Simulation summary

Formula & Case & Functional & Remark & Result \\
\hline
B in place of one Si atom in the top plane of the Si-terminated C49-TiSi2(021) surface & axes a < c < b & BEEF-vdW on rescaled rev-vdW-DF2 geometries & the same calculation in rev-vdW-DF2 missed its lab check on pure metals; the real surface would probably be partly covered by its own adatoms & substitution energy (B taken from gaseous BH3 minus 3/2 H2, Si returned to solid Si) 0.14 eV; segregation energy (from the like site 5.4 Å deep, negative if this site is favored) 0.52 eV \\
one antimony atom incorporated in delta-phase Ni₂Si at the silicon lattice site 0.6 Å below the (100) surface terminated by nickel & antimony atom shifts off its nominal site on relaxing, crystal axes b < a < c & r2SCAN+rVV10 on rescaled rev-vdW-DF2 geometries & the same calculation in rev-vdW-DF2 missed its lab check on pure metals; the clean slab may be magnetic & substitution energy (Sb taken from gaseous SbH3 minus 3/2 H2, Si returned to solid Si) -1.50 eV \\
hexagonal MoSi₂(101̄1) surface (Si-terminated) containing one Ta-on-Mo point defect at a depth of 1.2 Å & - & rev-vdW-DF2 & this method missed its lab check on pure metals & substitution energy (Ta taken from solid Ta, Mo returned to solid Mo) 0.16 eV; segregation energy (from the like site 4.6 Å deep, negative if this site is favored) 0.08 eV \\
Al in place of one Mo atom 2.3 Å below the stepped Mo(321) surface & - & BEEF-vdW on rescaled rev-vdW-DF2 geometries & the same calculation in rev-vdW-DF2 missed its lab check on pure metals & substitution energy (Al taken from solid Al, Mo returned to solid Mo) -0.50 eV; segregation energy (from the like site 4.0 Å deep, negative if this site is favored) 0.03 eV \\
Ni in place of one Cu atom 2.1 Å below the Cu(111) surface & - & rev-vdW-DF2 & this method missed its lab check on pure metals & substitution energy (Ni taken from ferromagnetic solid Ni, Cu returned to solid Cu) -0.01 eV; segregation energy (from the like site 4.1 Å deep, negative if this site is favored) 0.06 eV \\
N in place of one Al atom 4.0 Å below the Al-terminated Al3Ta(110) surface & N relaxes off the site & BEEF-vdW on rescaled rev-vdW-DF2 geometries & the same calculation in rev-vdW-DF2 missed its lab check on pure metals & substitution energy (N taken from gaseous NH3 minus 3/2 H2, Al returned to solid Al) 2.07 eV \\
Zn substituting for one Rh atom 0.7 Å beneath the stepped Rh(211) surface & - & r2SCAN+rVV10 on rescaled rev-vdW-DF2 geometries & the same calculation in rev-vdW-DF2 missed its lab check on pure metals; the slab may have a lower magnetic state & substitution energy (Zn taken from solid Zn, Rh returned to solid Rh) -1.20 eV; segregation energy (from the like site 4.5 Å deep, negative if this site is favored) -0.78 eV \\
Cu_Si defect 2.5 Å beneath the Ni/Si-terminated (111) surface of NiSi & b < a < c setting & RPBE on rescaled rev-vdW-DF2 geometries & the same calculation in rev-vdW-DF2 missed its lab check on pure metals; run without spin, though it may be magnetic & substitution energy (Cu taken from solid Cu, Si returned to solid Si) 1.23 eV; segregation energy (from the like site 4.9 Å deep, negative if this site is favored) 0.10 eV \\
single substitutional Sb impurity in the surface plane of Ru(101̄0) & - & BEEF-vdW on rescaled rev-vdW-DF2 geometries & the same calculation in rev-vdW-DF2 missed its lab check on pure metals & substitution energy (Sb taken from gaseous SbH3 minus 3/2 H2, Ru returned to solid Ru) -3.21 eV; segregation energy (from the like site 4.6 Å deep, negative if this site is favored) -2.73 eV \\
Al/Ni-terminated (110) face of NiAl with one ruthenium atom substituted at a top-layer aluminum site & - & r2SCAN+rVV10 on rescaled rev-vdW-DF2 geometries & the same calculation in rev-vdW-DF2 missed its lab check on pure metals & substitution energy (Ru taken from solid Ru, Al returned to solid Al) 2.50 eV; segregation energy (from the like site 4.2 Å deep, negative if this site is favored) 0.23 eV \\
NbSi₂(101̄2) slab with one B atom substituted at the Nb site 4.1 Å below its Si-terminated surface & B does not stay on-site when relaxed & rev-vdW-DF2 & this method missed its lab check on pure metals; metastable, as the impurity lies lower away from the site & substitution energy (B taken from gaseous BH3 minus 3/2 H2, Nb returned to solid Nb) 3.76 eV \\
one S-for-Si substitution 4.5 Å deep in IrSi(011) with Si termination & b < a < c setting & rev-vdW-DF2 & this method missed its lab check on pure metals; a whole plane shifted sideways, so it may depend on the slab's size & substitution energy (S taken from gaseous H2S minus H2, Si returned to solid Si) 1.51 eV \\
one Ti-for-Si substitution 1.9 Å deep in PtSi(011) with Si termination & b < a < c setting & RPBE on rescaled rev-vdW-DF2 geometries & the same calculation in rev-vdW-DF2 missed its lab check on pure metals & substitution energy (Ti taken from solid Ti, Si returned to solid Si) 0.36 eV; segregation energy (from the like site 5.1 Å deep, negative if this site is favored) 0.09 eV \\